trigonal Al7C (#143) by r²SCAN => energy above competing phases 57 meV/atom
tetragonal Th5Co9Si11 (#82) by r²SCAN => formation energy -0.70 eV/atom
orthorhombic Na2Mg3Pb2 (#72) by r²SCAN => bulk modulus 31 GPa
tetragonal NiBSb2 (#115) by r2SCAN+rVV10 => formation energy -0.07 eV/atom